## FeCo3 (space group C2/m)
MEAM (force field) results
incompressibility: 208 GPa